compound; symmetry; system; method; remark; result
monoclinic Ga2AlPAs2; Cm; -; GFN1-xTB (tight binding); -; lowest Γ-point phonon frequency excluding acoustic modes (imaginary reported as negative) 65.46 cm^-1
tetragonal ordered Ge0.5Si0.5C; P-4m2; -2.25% equibiaxial strain in (001); GGA-PBE; -; "lowest Γ-point phonon frequency excluding acoustic modes (imaginary reported as negative) 280.6 cm^-1; mean clamped-ion dielectric constant 7.428"
trigonal BaNa2S2; P-3m1; -; PET-OMAD-S+D3(BJ) (machine-learned potential); -; lowest Γ-point phonon frequency excluding acoustic modes (imaginary reported as negative) 111.1 cm^-1
trigonal ordered Sn0.375Si0.125Ge0.5; P3m1; -1.5% equibiaxial strain in (11-20); r2SCAN meta-GGA; -; lowest Γ-point phonon frequency excluding acoustic modes (imaginary reported as negative) 30.82 cm^-1
anatase (TiO2); -; [110] axis strained by +2%, remaining dimensions unchanged; GFN1-xTB (tight binding); -; lowest Γ-point phonon frequency excluding acoustic modes (imaginary reported as negative) -55.71 cm^-1
hexagonal BN; P-6m2; -; DFT-LDA; -; lowest Γ-point phonon frequency excluding acoustic modes (imaginary reported as negative) 54.42 cm^-1
tetragonal ordered In0.5Al0.5Sb; P-4m2; [001] axis strained by +2.4%, remaining dimensions unchanged; GGA-PBEsol; -; lowest Γ-point phonon frequency excluding acoustic modes (imaginary reported as negative) 50.23 cm^-1
antifluorite Li2O; -; (111)-plane biaxial strain: +2%, cell clamped out of plane; GGA-PBE; -; lowest Γ-point phonon frequency excluding acoustic modes (imaginary reported as negative) 372.1 cm^-1
trigonal ZrWN; P3m1; -; GGA-PBE; -; lowest Γ-point phonon frequency excluding acoustic modes (imaginary reported as negative) 127.7 cm^-1
K2PtC2; P-3m1; -; DFT-LDA; -; lowest Γ-point phonon frequency excluding acoustic modes (imaginary reported as negative) 58.14 cm^-1
rhombohedral ordered GaP0.5As0.5; R3m; using the In2PAs cell parameters; SevenNet-l3i5 (machine-learned potential); -; lowest Γ-point phonon frequency excluding acoustic modes (imaginary reported as negative) 81.04 cm^-1
t-Se; -; -; PBE+D3(BJ); -; lowest Γ-point phonon frequency excluding acoustic modes (imaginary reported as negative) 125.3 cm^-1
SrSi2-type BaSi2; -; -; r2SCAN meta-GGA; -; lowest Γ-point phonon frequency excluding acoustic modes (imaginary reported as negative) 58.55 cm^-1
hexagonal ordered Sn0.5Ge0.5; P6_3mc; -; DFT-LDA; -; lowest Γ-point phonon frequency excluding acoustic modes (imaginary reported as negative) 40.94 cm^-1
trigonal ordered Ge0.375Si0.625; P3m1; -1% equibiaxial strain in (0001); GGA-PBEsol; -; lowest Γ-point phonon frequency excluding acoustic modes (imaginary reported as negative) 60.79 cm^-1
trigonal AlMoN2; P-3m1; using the VMoN2 cell parameters; PET-OMat-S (machine-learned potential); -; lowest Γ-point phonon frequency excluding acoustic modes (imaginary reported as negative) 216.1 cm^-1
GaS; -; 2D form; r2SCAN meta-GGA; doubtful; lowest Γ-point phonon frequency excluding acoustic modes (imaginary reported as negative) 72.90 cm^-1
tetragonal ordered Ge0.75Si0.25; P-4m2; -; PET-MAD-S 1.6 (machine-learned potential); -; lowest Γ-point phonon frequency excluding acoustic modes (imaginary reported as negative) 93.27 cm^-1
Cd5ZnS3Se3; P3m1; -; Stillinger-Weber (force field); -; lowest Γ-point phonon frequency excluding acoustic modes (imaginary reported as negative) 39.37 cm^-1
zinc-blende InP; F-43m; -1% [110] uniaxial strain; PET-OMat-S (machine-learned potential); -; lowest Γ-point phonon frequency excluding acoustic modes (imaginary reported as negative) 284.6 cm^-1
cubic Ag2O; -; +2.4% [001]/[110] shear strain; GGA-PBE; -; lowest Γ-point phonon frequency excluding acoustic modes (imaginary reported as negative) 38.94 cm^-1
NaInSe2; R-3m; +2.4% uniaxial strain along [1-100]; PET-OMat-S+D3(BJ) (machine-learned potential); -; lowest Γ-point phonon frequency excluding acoustic modes (imaginary reported as negative) 91.49 cm^-1
hexagonal Ag2Bi; P6/mmm; -; GGA-PBEsol; -; lowest Γ-point phonon frequency excluding acoustic modes (imaginary reported as negative) 25.79 cm^-1
cubic Ba2SnTiO6; Fm-3m; -; GGA-PBE; -; "lowest Γ-point phonon frequency excluding acoustic modes (imaginary reported as negative) 115.0 cm^-1; mean clamped-ion dielectric constant 5.334; static refractive index n(0) averaged over directions 2.309; extraordinary minus ordinary refractive index 0.000"